{"compound": "Zn2Hf3Ta2O13", "space_group": "P1", "method": "HSE06", "cell volume per atom [Å3/atom]": 11.0}